compound; system; method; remark; initial-state Si 2p binding energy shift due to the defect, for a single atom 2.9 Å from the defect centre [eV]; initial-state O 1s binding energy shift due to the defect, for a single atom 3.1 Å from the defect centre [eV]; initial-state O 1s binding energy shift due to the defect, for a single atom 3.2 Å from the defect centre [eV]; initial-state Si 2p binding energy shift due to the defect, for a single atom 3.3 Å from the defect centre [eV]; initial-state O 1s binding energy shift due to the defect, for a single atom 3.5 Å from the defect centre [eV]; initial-state O 1s core-level shift (CLS) in binding energy due to the defect for a single atom at 3.6 Å from its centre (lower in value of 2 inequivalent sites there) [eV]
SiO₂/Si(001) (model 2); "interstitial H (charge -1; 3.8 Å into the amorphous SiO2 from the interface; nearest its centre are H at 0.0 Å, Si at 1.5 Å and O at 2.2 Å) in a stack"; PBEsol on HSE06 geometries; "atoms' shifts narrowly missed their lab check; one small model of the interface"; -1.28; -0.51; -0.47; -1.37; -0.76; -0.55